First-principles data

1. Y2CuTe3Cl [P3m1]: r2SCAN with spin-orbit coupling overall share of the conduction edge's spins on one axis in r2SCAN 45 %, valley splitting of the valence edge in r2SCAN 0.000 meV